First-principles data

Sr3Ag10S2F4 [I4/mmm]; r²SCAN; magnetic moment: 0.00 Bohr magnetons per atom
Ba2AuBi [Fm-3m]; perturbation theory (r²SCAN); high-frequency dielectric constant used as input to AMSET: 17.4
Tl3Cu2V2O8 [P-1]; r²SCAN+U; ΔEf: -1.55 eV atom⁻¹
BeCoAlO4 [P4122]; r²SCAN+U; B0: 236 GPa
ZnAl2SnN4 [I-42m]; r²SCAN (remark: without LO-TO splitting); highest phonon wavenumber at q = 0 (without LO–TO splitting): 691 1/cm
Ba3Sc4O9 [R-3]; r²SCAN; magnetic moment: 0.00 Bohr magnetons per atom
GeSb2Te4 [C2/m], (201) surface; r²SCAN+rVV10; E_surf: 0.32 J/m2
AgCuB2Se4 [I-4], temperature: 900, bands: hse06, carriers: holes, doping: 19; perturbation theory (r²SCAN); high-frequency dielectric constant used as input to AMSET: 8.5
Nb4As3Se [P-6m2]; r²SCAN+rVV10; calculated energy band gap: 0.00 eV
BeSc2TiO6 [Pnma]; r²SCAN; volume per atom: 10.5 A^3/atom
L12 Ni3Pt [Pm-3m]; r²SCAN; volume per atom: 11.9 A^3/atom
NaCdSb [Pbca], temperature: 300; Boltzmann equation in PET-MAD, on a structure that the potential relaxed and DFT didn't; orientationally averaged κph at T = 300 K from the BTE with MLIP force constants: 0.89 W/m·K; highest principal lattice thermal conductivity at 300 K from the Peierls–Boltzmann equation with a machine-learned force field: 0.97 W/m·K; smallest principal value of the MLIP-based BTE lattice thermal conductivity tensor at 300 K: 0.85 W/m·K; ratio of κL along the most conductive direction to that along the least conductive at 300 K (Boltzmann transport, ML interatomic potential): 1.14; average lattice thermal conductivity without isotope scattering at 300 K from the Boltzmann transport equation with a machine-learned interatomic potential: 0.90 W/m·K; mean relative phonon linewidth at 300 K (BTE, machine-learning potential): 4.80 %
LiMg6Ga2AlTe9 [Cm], gap: HSE06, wavelength: 589, thickness: 500; r²SCAN+rVV10 with independent particles and HSE06's gap, where absorption reaches 1 per μm; photon energy at which the absorption coefficient reaches 1 μm⁻¹: 1.21 eV
ordered Na2AlTa0.5Nb0.5O5 [Pm], (0 1 1)-oriented surface; r²SCAN; E_surf: 1.23 J/m2
HgBe4I10 [P1]; r²SCAN; volume per atom: 52.2 A^3/atom
PbS2 [P2], temperature: 300, bands: hse06, carriers: holes, doping: 19; derived from HSE06 and from r²SCAN's bands fitted to HSE06's (with spin-orbit coupling); calculated Eg^SOC: 0.79 eV
NiCu3Zn2 [P4/mmm]; revTPSS; volume per atom: 11.6 A^3/atom
Cd3O2Se [Cmcm], (0 0 1)-oriented surface; r²SCAN+rVV10 (remark: perhaps lowered by a distortion); E_surf: 0.57 J/m2
Pd3Au4 [C2/m]; r²SCAN; ΔEf: -0.11 eV atom⁻¹
CaGa2N2 [P6_3/mmc], (21-30)-oriented surface; r²SCAN; E_surf: 1.35 J/m2
NaLaSn2(P2S6)2 [P1]; r²SCAN; ΔEf: -0.78 eV atom⁻¹
Na8CaPd [Cmcm]; r²SCAN; mean imaginary relative permittivity ε″ due to interband transitions in the 800–2500 nm range: 7.5; mean absorption cross section per unit volume of a small sphere in water at wavelengths from 700 to 1350 nm: 2.8 μm² per μm³; mean absorption cross section per unit volume of a small sphere in water at wavelengths from 400 to 700 nm: 115.5 μm² per μm³
MnOsAl3 [I4mm]; r²SCAN; ρ: 7.80 g cm⁻³; formation energy ΔEcp relative to the most competing phases: 118 meV atom⁻¹; cohesive energy per atom: 4.82 eV atom⁻¹; DOS at the Fermi level: 0.39 per eV per atom
MgAlAsSe [Pmn21]; r²SCAN+rVV10; ρ: 3.50 g cm⁻³; formation energy ΔEcp relative to the most competing phases: 61 meV atom⁻¹; cohesive energy per atom: 3.81 eV atom⁻¹